Formula  Space group  Theory  Effective paramagnetic moment μ_eff of the isolated f-electron ion at room temperature [μB]
Sm2Co2Ga  Immm  the free ion's multiplets  1.6
NaSm2Rh2  Immm  the free ion's multiplets  1.6